Computed values

amorphous InGaZnO4, O atom (neighbours Ga at 1.93 Å (which has 5 O), Zn at 1.94 Å (4 O), Zn at 2.13 Å (5 O), In at 2.16 Å (6 O)), defect-free, quenched sample 6, 1 eV broadening, energy scale calibrated to ZnO's measured peak | r2SCAN with a full core hole (remark: not checked against measurements; a learned potential made the glass) | O K-edge XAS peak cross-section (1st of 3 peaks) 1.15 Mb | O K-edge absorption cross section at the 2nd of 3 peaks 0.71 Mb | O K-edge XANES peak cross-section (peak 3 of 3) 0.57 Mb